First-principles data

We ran r2SCAN on Ti₂Ni₂Ga (space group #127) and found that its interband ε2 at 0.5 eV is 43, its interband ε2 at 0.75 eV is 37, its interband ε2 at 1 eV is 44, its interband ε2 at 1.25 eV is 36, its interband ε2 at 1.5 eV is 25 and its interband ε2 at 2 eV is 31.
We ran r2SCAN on MgPdAl₃ (space group #62) and found that its zz component of the Mg electric-field-gradient tensor in its principal axis system is 1.22 ×10²¹ V/m², its magnesium electric field gradient (EFG) asymmetry parameter is 0.12, its magnitude of the Mg quadrupole coupling constant is 5.85 MHz, its max. NQR freq. (Mg) is 1.75 MHz, its zz component of the Pd electric-field-gradient tensor in its principal axis system is -3.81 ×10²¹ V/m² and its palladium electric field gradient (EFG) asymmetry parameter is 0.90.
We ran r2SCAN on NaIrF₅ (space group #15) and found that its E_form is -2.09 eV per atom.
We ran r²SCAN+U on NaSnMoF₆ (space group #163) and found that its calculated bandgap is 3.59 eV.